Calculations on the (210) facet of thiospinel copper thiochromite with r2SCAN yield a γ_surf of 0.93 J/m^2.

Calculations on the (211) surface of CrIn4 in Im-3m with r2SCAN yield a γ_surf of 0.83 J/m^2.

Calculations on the (113) surface of AcAgBi2 in P4/nmm with r2SCAN+rVV10 yield a γ_surf of 0.90 J/m^2.

Calculations on the (001) facet of FeCoSi in No. 62 with r2SCAN yield a γ_surf of 1.89 J/m^2.

Calculations on the (100) facet of antiperovskite Sc3AlC in No. 221 with r2SCAN yield a γ_surf of 1.57 J/m^2.

Calculations on the (010) facet of bismuth oxysulfide in No. 58 with r2SCAN (remark: may be polar) yield a γ_surf of 1.33 J/m^2.

With r2SCAN+rVV10, we obtain for the (110) facet of PbIn2O5 in No. 63 a γ_surf of 0.88 J/m^2.

Calculations on the (110) surface of fluorite-type PtAl2 in Fm-3m with r2SCAN yield a γ_surf of 1.50 J/m^2.

Calculations on the (210) facet of TaMnP in No. 62 with r2SCAN yield a γ_surf of 1.83 J/m^2.

Calculations on the (101) surface of Y2SeS2 in Pnma with r2SCAN+rVV10 yield a γ_surf of 0.82 J/m^2.

Calculations on the (201) facet of Y3Cu2 in No. 127 with r2SCAN yield a γ_surf of 1.11 J/m^2.

With r2SCAN, we obtain for the (11-22) facet of TaAu2 in No. 191 a γ_surf of 1.73 J/m^2.

Calculations on the (10-12) facet of Cu6I5Br in No. 156 with r2SCAN+rVV10 yield a γ_surf of 0.21 J/m^2.

Calculations on the (11-22) facet of NaSrP in No. 189 with r2SCAN (remark: perhaps lowered by a distortion) yield a γ_surf of 0.77 J/m^2.

With r2SCAN, we obtain for the (110) surface of cubic perovskite BaMoO3 in Pm-3m a γ_surf of 1.40 J/m^2.

With r2SCAN+rVV10, we obtain for the (13-3) surface of Mg3Se2S in Cc a γ_surf of 0.67 J/m^2.

Calculations on the (103) surface of chalcopyrite ZnGeSb2 in I-42d with r2SCAN+rVV10 (remark: may be polar) yield a γ_surf of 0.78 J/m^2.

Calculations on the (111) facet of Ga4SbAs3 in No. 215 with r2SCAN (remark: may be polar) yield a γ_surf of 0.86 J/m^2.

Calculations on the (100) facet of CeHf7O16 in No. 1 with r2SCAN yield a γ_surf of 1.32 J/m^2.

Calculations on the (101) facet of TiO(SO4)·H2O in No. 19 with r2SCAN+rVV10 yield a γ_surf of 0.58 J/m^2.

With r2SCAN, we obtain for the (311) facet of Ga8As7P in No. 216 a γ_surf of 0.91 J/m^2.

Calculations on the (010) facet of Pt2Bi3Sb in No. 4 with r2SCAN+rVV10 yield a γ_surf of 0.87 J/m^2.

With r2SCAN+rVV10, we obtain for the (010) facet of kurnakovite (MgB3O3(OH)5·5H2O) a γ_surf of 0.38 J/m^2.

Calculations on the (102) facet of ramsdellite titanium dioxide with r2SCAN yield a γ_surf of 0.72 J/m^2. Measurements on TiO2 (rutile, P42/mnm) find a mean surface energy of 2.2 J/m² (anhydrous surface).